Sr2MnCrO6 (space group No. 123) by r2SCAN+U → net spin moment 0.10 Bohr magnetons per atom
garnet-type Al<sub>2</sub>Co<sub>3</sub>Si<sub>3</sub>O<sub>12</sub> by r2SCAN+U → net spin moment 0.00 Bohr magnetons per atom
Ca2YbReO6 (space group P21/c) by r2SCAN → net spin moment 0.10 Bohr magnetons per atom
Pt<sub>2</sub>Pd<sub>3</sub>Mn (space group Cmmm, #65) by r2SCAN → net spin moment 0.00 Bohr magnetons per atom
GdAu2O4 (space group C2/c) by r2SCAN → net spin moment 0.00 Bohr magnetons per atom
Au<sub>3</sub>Pd<sub>6</sub>Ni<sub>2</sub> (space group P-1, #2) by r2SCAN → net spin moment 0.28 Bohr magnetons per atom
Pu<sub>2</sub>MnK<sub>3</sub>S<sub>6</sub> (space group C2/m, #12) by r2SCAN+rVV10 → net spin moment 1.17 Bohr magnetons per atom
SrPdRuO6 (space group P312) by r2SCAN → net spin moment 0.22 Bohr magnetons per atom
Mn<sub>3</sub>Se<sub>2</sub>S<sub>4</sub> (space group P3m1, #156) by r2SCAN+rVV10 → net spin moment 1.00 Bohr magnetons per atom
RuBa<sub>3</sub>N<sub>3</sub> (space group P6<sub>3</sub>/m, #176) by r2SCAN → net spin moment 0.00 Bohr magnetons per atom
TlBeCrS3 (space group Cmcm) by r2SCAN → net spin moment 0.00 Bohr magnetons per atom
TiLa<sub>3</sub>O<sub>6</sub> (space group Cmc2<sub>1</sub>, #36) by r2SCAN+U → net spin moment 0.10 Bohr magnetons per atom
Be<sub>2</sub>Ce<sub>3</sub>Si<sub>4</sub> (space group C2/m, #12) by r2SCAN → net spin moment 0.00 Bohr magnetons per atom
AgFe2GaTe4 (space group I-42m) by r2SCAN+rVV10 → net spin moment 0.00 Bohr magnetons per atom
CrLi<sub>4</sub>Po<sub>3</sub>O<sub>12</sub> (space group P2, #3) by r2SCAN → net spin moment 0.00 Bohr magnetons per atom
GaScLa (space group Pnma, #62) by r2SCAN → net spin moment 0.00 Bohr magnetons per atom
PuMgNa<sub>2</sub>S<sub>4</sub> (space group P2/m, #10) by r2SCAN → net spin moment 0.00 Bohr magnetons per atom
Fe<sub>2</sub>Cu<sub>2</sub>Ge<sub>4</sub>O<sub>13</sub> (space group P2<sub>1</sub>/m, #11) by r2SCAN+U → net spin moment 0.00 Bohr magnetons per atom
UAu2Si2 (space group P4/nmm) by r2SCAN → net spin moment 0.00 Bohr magnetons per atom
EuPd2P2 (space group No. 139) by r2SCAN → net spin moment 0.00 Bohr magnetons per atom
Rh<sub>6</sub>Ni<sub>5</sub>Mo (space group Cmmm, #65) by r2SCAN → net spin moment 0.54 Bohr magnetons per atom
BiTi<sub>2</sub>Sc<sub>2</sub>Sb (space group I4mm, #107) by r2SCAN → net spin moment 0.00 Bohr magnetons per atom
AuAgSr<sub>4</sub> (space group P4/mmm, #123) by r2SCAN → net spin moment 0.02 Bohr magnetons per atom
Al<sub>3</sub>MoY<sub>2</sub> (space group R-3m, #166) by r2SCAN → net spin moment 0.00 Bohr magnetons per atom